Simulation summary

When a Si dangling bond (three O back bonds) near the interface of SiO2 with the polar faces of 4H-SiC (4.6 Å into the amorphous SiO2 from interface 1, the Si face, (0001), of 4H-SiC against SiO2, total charge 0, reaction: Si• + NH3 → Si-NH2 + H) is calculated with r2SCAN + transition-state theory with a kT/h prefactor (remark: one path at one site in one model; the bonds that change differ from those named; not checked against measurements), the log10 k_r (s⁻¹, ZPE-corrected, T = 125 °C) is 7.0 and the log10 k_r (s⁻¹, ZPE-corrected, T = 400 °C) is 9.7. We ran HISS + transition-state theory with a kT/h prefactor on oxygen vacancy near the a-HfO2/a-InGaZnO4 interface (1.9 Å into the amorphous HfO2 from interface 1, total charge +2, reaction: H in the O vacancy + H on a nearby anion → the vacancy + H2) (remark: one path at one site in one model; not checked against measurements) and found that its log10 k_r (s⁻¹, ZPE-corrected, T = 125 °C) is 6.9 and its log10 k_r (s⁻¹, ZPE-corrected, T = 400 °C) is 9.6. We ran RPBE + transition-state theory with a kT/h prefactor on a Si dangling bond (backed by two Si and one O) near the interface of HfO2/SiO2 on Si(001) (0.6 Å into the Si from interface 1, the upper (001) face of Si against SiO2, total charge 0, reaction: Si• + NH3 → Si-NH2 + H) (remark: one path at one site in one model; the bonds that change differ from those named; the released atom ends up bonded, not free; may include a change elsewhere in the stack; the products have a lower arrangement; not checked against measurements) and found that its log10 k_r (s⁻¹, ZPE-corrected, T = 125 °C) is 5.9 and its log10 k_r (s⁻¹, ZPE-corrected, T = 400 °C) is 9.0. We ran HISS + transition-state theory with a kT/h prefactor on oxygen vacancy near the a-Al2O3/a-InGaZnO4 interface (1.2 Å into the amorphous Al2O3 from interface 1, total charge +1, reaction: H in the O vacancy → the vacancy + H on a nearby anion) (remark: one path at one site in one model; the products have a lower arrangement; not checked against measurements) and found that its log10 k_r (s⁻¹, ZPE-corrected, T = 125 °C) is 1.3 and its log10 k_r (s⁻¹, ZPE-corrected, T = 400 °C) is 6.3.